First-principles data

formula & symmetry & theory & remark & formation energy per atom [eV per atom] \\
\hline
Ti2IrNi3 & R-3m & optB88-vdW & doubtful: it includes the strain energy of another functional's geometry & -0.5 \\
monoclinic Bi4Se4I3Br & Cm, no. 8 & rVV10 & - & -0.6 \\
cubic OsVLiGe & F-43m, no. 216 & HSE & doubtful: it includes the strain energy of another functional's geometry & -0.5 \\
monoclinic SrBa5O2S4 & C2/m, no. 12 & GGA-PBEsol & - & -2.3 \\
rhombohedral WVZr2 & R-3m, no. 166 & SevenNet-l3i5 (machine-learned potential) & - & 0.2 \\
monoclinic ordered ZrS1.25Se0.75 & Pm, no. 6 & r2SCAN+D3(BJ) & - & -1.8 \\
tetragonal Rh3TiSc2 & P4/mmm, no. 123 & LDA & - & -0.9 \\
Ti2TaAlC2 & P63mc & HSE & - & -0.9 \\
rhombohedral SrTlSCl & R3m, no. 160 & LDA & doubtful: it includes the strain energy of another functional's geometry & -1.7 \\
hexagonal ordered Mo0.5W0.5Se2 & P-6m2, no. 187 & r2SCAN+D3(BJ) & - & -0.7 \\
trigonal InSnRbCl6 & P312, no. 149 & PET-MAD-S 1.6 (machine-learned potential) & - & -1.5 \\
rhombohedral HfMnF6 & R-3, no. 148 & GGA-PBEsol & - & -3.2 \\
Ti6SnPb & Amm2 & r²SCAN & - & -0.2 \\
monoclinic Sn4AgAu & P2/m, no. 10 & optPBE-vdW & - & 0.0 \\
monoclinic CaSr2BaSe2S2 & P2/m, no. 10 & SG4 & doubtful: it includes the strain energy of another functional's geometry & -2.0 \\
MnNiP4 & P2/m & RPA@PBEsol & doubtful: it includes the strain energy of another functional's geometry & -0.4 \\